Computed values

r2SCAN+rVV10//rev-vdW-DF2 run on the reaction Ru(cymene)* + O* → Ru(cyclo[C(C(CH3)2)CHCHC(CH3)CHCH])* + OH* on Ru(0001), cymene: p-cymene (remark: the same calculation in rev-vdW-DF2 missed its lab check; the barrier may be too low, as DFT didn't follow the whole path) finished: E_a relative to separately adsorbed reactants = 1.57 eV
RPBE//rev-vdW-DF2 run on surface reaction RhCl(CO)₂(ads) + Al(ads) → Rh(CO)₂(ads) + AlCl(ads) on Rh(211) (remark: a lower path, on which other bonds change too, may exist) finished: E_a relative to separately adsorbed reactants = 0.14 eV
RPBE//rev-vdW-DF2 run on reaction Ti(N(CH3)2)2Cl2* + H* → Ti(N(CH3)2)2Cl* + HCl* on Al-terminated γ-TiAl(110) (remark: may include the slab's own magnetism) finished: E_a relative to separately adsorbed reactants = 2.13 eV
RPBE//rev-vdW-DF2 run on the reaction Al(CH3CH(CH2)CH3)* + H* → Al* + CH3CH(CH3)CH3* on Al-terminated Al3Ti(110) finished: E_a relative to separately adsorbed reactants = 1.64 eV
rev-vdW-DF2 run on surface reaction CHCCH(ads) + O(ads) → CHCC(ads) + OH(ads) on Mo(111) (remark: this method missed its lab check) finished: E_a relative to separately adsorbed reactants = 1.27 eV
r2SCAN+rVV10//rev-vdW-DF2 run on elementary step AlCl₂* + CuCl* → AlCl₃* + Cu* on Al-terminated θ-CuAl₂(001) (remark: the same calculation in rev-vdW-DF2 missed its lab check) finished: E_a relative to separately adsorbed reactants = 0.36 eV
rev-vdW-DF2 run on surface reaction Ir(CH₂CHCH₂)(CO)₃(ads) + O(ads) → Ir(CH₂CCH₂)(CO)₃(ads) + OH(ads) on Ir(211) (remark: this method missed its lab check; the barrier may be far too high, as the path may not begin at the reactant's lowest pose; probably too high; only an estimate, as no saddle converged) finished: E_a relative to separately adsorbed reactants = 0.71 eV
rev-vdW-DF2 run on surface reaction CH₃CH(ads) + O(ads) → CH₂CH(ads) + OH(ads) on W(110) (remark: this method missed its lab check) finished: E_a relative to separately adsorbed reactants = 1.39 eV
optB88-vdW//rev-vdW-DF2 run on NH₃* + Cl* -> NH₂* + HCl* step on the Si-terminated tetragonal MoSi₂(112) slab (remark: the same calculation in rev-vdW-DF2 missed its lab check; a lower minimum lies just before the saddle) finished: E_a relative to separately adsorbed reactants = 1.15 eV
RPBE//rev-vdW-DF2 run on reaction Si2H6* + Br* → SiH3SiH2* + HBr* on Si-terminated ZrSi2(021) (axes c < a < b) (remark: a pose with a barely broken bond is lower; probably too high; only an estimate, as no saddle converged) finished: E_a relative to separately adsorbed reactants = 0.76 eV
RPBE//rev-vdW-DF2 run on the reaction Al(CH3CH(CH2)CH3)3Br* + ScBr2* → Al(CH3CH(CH2)CH3)2Br* + Sc(CH3CH(CH2)CH3)Br2* on Al/Sc-terminated Al3Sc(111) (remark: the saddle is only one stage's, and another may be higher; DFT didn't follow the whole path) finished: E_a relative to separately adsorbed reactants = 0.23 eV
r2SCAN+rVV10//rev-vdW-DF2 run on CH₃CHCH₂* formation via H* + Ir(CH₂CHCH₂)* → CH₃CHCH₂* + Ir* on silicon-terminated IrSi(011) (axis convention b < a < c) (remark: the same calculation in rev-vdW-DF2 missed its lab check; the saddle is only one stage's, and another may be higher; the barrier may be far too high, as the path may not begin at the reactant's lowest pose; DFT didn't follow the whole path) finished: E_a relative to separately adsorbed reactants = 2.10 eV